Crystal  Space group  Theory  Result
Na2Ag5F8  C2/m  r2SCAN  magnetic moment 0.00 μB per atom
Sr₃MnBi₂O  P4/nmm, #129  r2SCAN  computed band gap 0.85 eV
GdCu6O8Cl  Fm-3m  r2SCAN  density 5.96 g/cm³; energy above competing phases -11 meV/atom; cohesive energy 4.46 eV/atom; states at Fermi level 0.20 per eV per atom
TlAlSBr₂  P2₁2₁2₁, #19  r2SCAN with spin-orbit coupling  spin splitting at the valence edge in r2SCAN 5 meV; spin splitting at the conduction edge in r2SCAN 9 meV; Rashba coefficient of the conduction edge in r2SCAN 0.08 eV Å; share of the conduction edge's spins on one axis in r2SCAN 72 %; valley splitting of the valence edge in r2SCAN 0.000 meV
Ni(NH3)2I2  Imm2  HSE06+D3  computed least direct gap 3.09 eV; density 3.38 g/cm³
PdCr₂Se₄  Fd3̄m, #227  r2SCAN  magnetic moment 0.72 μB per atom
Hf₃Cu₄Ge₂  P6̄2m, #189  r2SCAN  bulk modulus 154 GPa
ScRhPd₆  Fm3̄m, #225  PBE  magnetic moment 0.00 μB per atom